Calculated properties

PbScAlSnO₆ [R3] | DFT-HSE06 (remark: doubtful: it includes the strain energy of another functional's geometry) | energy of mixing from PbAl2SnO6 and PbSc2SnO6 in the R3 structure: -11.14 meV/atom